Computed values

## tetragonal WGe2 (tungsten digermanide) (I4/mmm)
SOGGA11 results
mean density of states in a window of roughly ±0.2 eV centred on EF: 0.256 states/eV per atom
mean carrier speed at the Fermi energy: 4.357 10⁵ m/s